Simulation summary

PBE0-D3(BJ)//ωB97X-D3(BJ) predicts that the vapour-phase abstraction Al(CH3CH(CH3)O)(CH3)2 + NH2 → Al(CH3CH(CH2)O)(CH3)2 + NH3 has a reaction enthalpy ΔH_r (298 K) of -20.5 kJ/mol.